Computed values

missing silicon atom on the C11b WSi₂(103) surface terminated by a mixed silicon–tungsten layer, unreconstructed surface
functional: DFT-r2SCAN
remark: not checked against measurements; this ideal face wouldn't be stable in equilibrium
Vineyard prefactor for hopping across [010]: 150 THz
magnitude of the imaginary mode frequency at the saddle point for the hop across [010]: 4.3 THz